| formula | space group | system | functional | remark | result |
|---|---|---|---|---|---|
| CsK2InCl6 | R3 | -2% biaxial strain in the (0001) plane | DFT (PBEsol) | - | E_strained − E_unstrained 2.064 meV/atom; average in-plane stress (tensile positive) -0.487 GPa |
| Mg3Y6Al2In | Immm | [010]–[001] shear strain: +4.5% | PET-OMAD-S (machine-learned potential) | - | E_strained − E_unstrained 8.134 meV/atom; shearing stress 2.349 GPa |
| InGa3P2Sb2 | R3m | +1.5% shear strain between [11-20] and [1-100] | DFT (PBEsol) | - | E_strained − E_unstrained 0.617 meV/atom; shearing stress 0.516 GPa |
| Si4C3Ge | I-42m | uniaxial strain ε = +1.6% along [001] | DFT (r2SCAN) | - | E_strained − E_unstrained 2.460 meV/atom; σ_uniaxial (tensile > 0) 4.026 GPa |
| InB4NAs4 | R3m | +1.2% biaxial strain in the (10-10) plane | vdW-DF2 | - | E_strained − E_unstrained 3.328 meV/atom; average in-plane stress (tensile positive) 2.896 GPa |
| HfSnO4 | Cmmm | +1% biaxial strain in the (001) plane, other dimensions held | DFT (r2SCAN) | - | E_strained − E_unstrained 3.136 meV/atom; average in-plane stress (tensile positive) 4.446 GPa |
| CsRbCaH4 | I4mm | [100]–[001] shear strain: +4.5% | DFT (PBEsol) | - | E_strained − E_unstrained 1.185 meV/atom; shearing stress 0.394 GPa |
| Cd2HgZnS4 | R3m | uniaxial strain ε = +2% along [1-100] | PET-OMat-S (machine-learned potential) | - | E_strained − E_unstrained 1.587 meV/atom; σ_uniaxial (tensile > 0) 1.036 GPa |
| ScAl5N6 | P-4m2 | +1.6% biaxial strain in the (110) plane, other dimensions held | MS1 | - | E_strained − E_unstrained 6.711 meV/atom; average in-plane stress (tensile positive) 6.383 GPa |
| γ-gallium monoselenide | - | uniaxial strain ε = -1% along [1-100] | r2SCAN+D3(BJ) | - | E_strained − E_unstrained 0.736 meV/atom; σ_uniaxial (tensile > 0) -0.963 GPa |
| TiAl3-type VPd3 | - | (001) plane strained biaxially by -1% | HISS | doubtful | E_strained − E_unstrained 1.803 meV/atom; average in-plane stress (tensile positive) -1.984 GPa |
| Hf2CN4 | P-3m1 | under uniaxial strain of +2% in the [0001] direction, other dimensions fixed | DFT (PBEsol) | - | E_strained − E_unstrained 4.702 meV/atom; σ_uniaxial (tensile > 0) 6.495 GPa |
| K2CdSiTe4 | I-42m | +1.2% shear strain between [110] and [001] | DFT (r2SCAN) | - | E_strained − E_unstrained 0.134 meV/atom; shearing stress 0.107 GPa |
| Mg2CdZnO4 | P-4m2 | -1% uniaxial strain along [001] | SevenNet-0 (machine-learned potential) | - | E_strained − E_unstrained 0.191 meV/atom; σ_uniaxial (tensile > 0) -0.447 GPa |
| RbK3Na2As2 | P3m1 | under uniaxial strain of -3% in the [11-20] direction, other dimensions fixed | DFT (PBEsol) | - | E_strained − E_unstrained 3.314 meV/atom; σ_uniaxial (tensile > 0) -1.126 GPa |
| Hg4Zn2S3Se3 | P3m1 | (0001) plane strained biaxially by -2.25% | DFT (LDA) | - | E_strained − E_unstrained 6.992 meV/atom; average in-plane stress (tensile positive) -2.060 GPa |
| GaAlS3 | Cc | +1.5% uniaxial strain along [001], other dimensions held | DFT (PBEsol) | - | E_strained − E_unstrained 1.388 meV/atom; σ_uniaxial (tensile > 0) 1.376 GPa |
| InAl4PAs4 | R3m | +1.5% uniaxial strain along [0001] | DFT (PBEsol) | - | E_strained − E_unstrained 1.970 meV/atom; σ_uniaxial (tensile > 0) 1.808 GPa |
| Zr2CuAs4 | P-4m2 | -1.5% biaxial strain in the (001) plane | MACE-MPA-0 (machine-learned potential) | - | E_strained − E_unstrained 5.076 meV/atom; average in-plane stress (tensile positive) -3.053 GPa |
| t-zirconium(IV) oxide | - | (100) plane strained biaxially by -1% | rigid-ion Morse (force field) | doubtful | E_strained − E_unstrained 3.904 meV/atom; average in-plane stress (tensile positive) -5.799 GPa |
| Cd3HgSb4As4 | R3m | (0001) plane strained biaxially by +3% | r2SCAN+D3(BJ)+SOC | doubtful | E_strained − E_unstrained 11.13 meV/atom |
| MgHgZnCdTe4 | Cm | (010) plane strained biaxially by -1% | r2SCAN+D4+SOC | - | E_strained − E_unstrained 1.372 meV/atom; average in-plane stress (tensile positive) -0.667 GPa |
| SnGe | P3m1 | (11-20) plane strained biaxially by -0.75% | MACE-MPA-0+D3(BJ) (machine-learned potential) | - | E_strained − E_unstrained 1.011 meV/atom; average in-plane stress (tensile positive) -0.782 GPa |
| Ti2VSi3 | Amm2 | (100) plane strained biaxially by +0.8% | PET-OMat-S (machine-learned potential) | - | E_strained − E_unstrained 0.881 meV/atom; average in-plane stress (tensile positive) 1.242 GPa |